{"compound": "orthorhombic Sc2IrPdAl4 intermetallic", "space_group": "Amm2", "method": "r²SCAN", "nearest neighbours (Ir–Al) [Å]": 2.51, "nearest neighbours (Pd–Al) [Å]": 2.52, "nearest neighbours (Sc–Ir) [Å]": 2.72, "nearest neighbours (Sc–Pd) [Å]": 2.72}